Computed values

- amorphous In-Ga-Zn oxide (In:Ga:Zn = 2:2:1), Zn atom (bonded to 4 O at 1.93 to 2.00 Å), defect-free, quenched sample 3: r2SCAN with semicore states (remark: such values missed their lab check; a learned potential made the glass) C_Q (e²qQ/h) of ⁶⁷Zn 16.1 MHz
- TS1 for Si-Ge hydrolysis of Si(GeH3)(OH)2-GeH3 (SiGe cluster model) in water, 3 further explicit waters, in pure water, associative path; at this point: Si-O forms and H transfer: ωB97M-V/SMD//B3LYP-D4 WBI of the Si–Ge bond to the leaving group 0.68, intrinsic atomic orbital partial charge on the central silicon atom 1.30 e, intrinsic atomic orbital (IAO) charge of the departing germanium -0.07 e, Wiberg index for the partially formed Si-O bond 0.47
- beta-Si3N4 (space group P6_3/m), Se atom occupying a N lattice site (Se(N)), on the N site with 3 Si neighbours at a mean 1.74 Å, net spin 0 μB at charge -1 and 1 μB at charge -2, in a metastable form at charge -1: r2SCAN (remark: it has rearranged away from the named sites; one charge is never the lowest (negative U); such values missed their lab check) full width at half maximum of the emission band at 0 K for hole capture at charge -2 0.45 eV
- Σ55 (9-52)[11-2] symmetric tilt grain boundary in bcc Mo: r2SCAN shortest Mo-Mo contact 2.40 Å
- the gas-phase reaction SiH3Cl → SiH2Cl + H: a collision-limit estimate on CCSD(T)//PBE0-D3(BJ) (remark: not checked against measurements) upper-limit estimate of log10(k∞ / s⁻¹) at T = 200 °C -25.2, upper-limit estimate of log10(k∞ / s⁻¹) at T = 300 °C -17.8, upper-limit estimate of log10(k∞ / s⁻¹) at T = 400 °C -12.6
- reaction Al(CH3)* → Al* + CH3* on Al/Sc-terminated Al3Sc(111) precovered with 13.8 Al per nm², 1.16 nm² cell: optB88-vdW//rev-vdW-DF2 (remark: this method puts whole depositions too far uphill) energy change of the surface reaction, each species adsorbed on its own 0.39 eV
- Ti-doped wurtzite ZnO with Ti on 2.08% of cation sites and charge-compensating vacancies on 2.08% of cation sites, stress-free, one quasi-random Zn46TiO48 cell, single domain: PBEsol (remark: the same calculation in r2SCAN+rVV10 missed its lab check) piezoelectric modulus d33 12.3 pm/V, piezoelectric modulus d31 -6.2 pm/V, piezoelectric modulus d15 -13.9 pm/V, substrate-clamped piezoelectric response d33,f along c 6.01 pm/V
- Ru(CH2CHCHCH)(PhEt) adsorbed on Ru(10-15), PhEt: ethylbenzene: rev-vdW-DF2 shortest Ru_ads–Ru_surf distance 2.49 Å, d(C_ads–Ru_surf), shortest 2.10 Å, longest C-C bond length in the adsorbate 1.53 Å, longest Ru-C bond length in the adsorbate 2.17 Å, adsorbate C–H bond length 1.14 Å